We ran r2SCAN on HSE06 geometries on the Hf-Mg pair (Hf_In–Mg_In) in bixbyite diindium trioxide (space group No. 206) (charge +1, spin 1/2, on the In site with 6 O at a mean 2.18 Å and the In site with 6 O at a mean 2.19 Å, about C1 symmetry, nucleus: In with 6 O at 2.12 to 2.32 Å, 4.82 Å from the atom with the most spin) (remark: the isotropic part lacks core polarization) and found that its ¹¹⁵In isotropic hyperfine constant is -80.6 MHz and its ¹¹⁵In anisotropic HF coupling A_aniso (A∥ = A_iso + 2A_aniso) is 2.01 MHz.
When water-induced Si–C bond rupture in a low-κ organosilicate modeled as a SiF3-CH3 cluster in aqueous solution (A-type (associative) path, +1 explicit H2O, neat water) is calculated with r2SCAN-D4/SMD//B3LYP-D4 (remark: this method missed its lab check; the change with temperature is unreliable), the log10 of the pseudo-first-order Eyring rate constant per bond in s⁻¹ at 80 °C in pure water is -9.7 and the log10 of the pseudo-first-order Eyring rate constant per bond in s⁻¹ at 160 °C in pure water is -7.0.
We ran r2SCAN ΔSCF on r2SCAN+rVV10 geometries on an O atom (bonded to 3 W of the surface) of reacted SOCl2 (split into S (on W), O (on W) and 2 × Cl (on W)) on clean (110) surface of tungsten (surface coverage 0.88 nm⁻²) (remark: its lab check passed, but had no case like this; other products may be lower) and found that its O 1s core-level binding energy relative to E_F (calibrated against one experimental peak) is 530.51 eV.
We ran PBEsol on HSE06 geometries on Hf on Al's site next to Li on Al's site in wurtzite AlN (space group P63mc) (charge 0, spin 1/2, about C1 symmetry, nucleus: N with 3 Al at 1.89 to 1.91 Å and 1 Li at 2.26 Å, with the most spin) and found that its a_iso(¹⁴N) is 14.3 MHz, its ¹⁴N anisotropic hyperfine constant b (A∥ = a + 2b) is 27.8 MHz, its e²Qq/h (¹⁴N) is 4.28 MHz and its ∫(ρ↑ − ρ↓) dV over the atom's Voronoi cell is 0.602 electrons.